Computed values

At the HSE06 level, near-interfacial V_O defect containing 2 added F atoms, a-ZrO2 on a-SiO2 (1.2 Å into the amorphous ZrO2 from interface 1) (remark: one site in one model; the defect moves or rebonds away from this site; a lower structure may be missing; not checked against measurements) shows a passivation reaction energy at the midgap Fermi level of amorphous ZrO2, chemical potential set by F2 molecules (negative if exothermic) of -6.50 eV and a passivation reaction energy (negative if exothermic) from 2 HF, releasing H2, Fermi level at mid-gap of amorphous ZrO2 of -0.69 eV.

At the r2SCAN+rVV10 level, an S vacancy with added F near the interface of amorphous HfO2 on monolayer WS2 (1.5 Å into the monolayer WS2 from interface 1) (remark: one site in one model; not checked against measurements) shows a passivation energy with atoms taken from or released to F2 molecules, E_F at mid-gap of 1L WS2 (negative exothermic) of -3.62 eV and a passivation reaction energy (negative if exothermic) from HF, releasing 1/2 H2 (Fermi level at mid-gap of monolayer WS2) of -0.80 eV.

At the HISS level, an O dangling bond (backed by one Si) with added F near the interface of SiO2 on the polar faces of 4H-SiC (3.3 Å into the amorphous SiO2 from interface 1, the Si face, (0001), of 4H-SiC against SiO2) (remark: one site in one model; the site was built around H, so may be tight; a lower structure may be missing; the passivant doesn't stay bonded at the defect; the defect moves or rebonds away from this site; its depth differs with its charge; not checked against measurements) shows a reaction energy of defect passivation against molecular F2, with the Fermi level half the band gap above the 4H-SiC valence band edge (positive if endothermic, negative if exothermic) of -4.06 eV and a ΔE_pass for HF → 1/2 H2 passivation (exothermic < 0), E_F at midgap of 4H-SiC of -1.02 eV.

According to r²SCAN, W on Ga's site with added F near the interface of amorphous HfO2 on amorphous InGaZnO4 (2.8 Å into the amorphous InGaZnO4 from interface 1) (remark: one site in one model; a lower state of another sort isn't counted; its depth differs with its charge; not checked against measurements) has a passivation reaction energy at the midgap Fermi level of amorphous InGaZnO4, chemical potential set by F2 molecules (negative if exothermic) of -2.41 eV and a passivation energy relative to HF less 1/2 H2, E_F at midgap of amorphous InGaZnO4 (negative if exothermic) of 0.41 eV.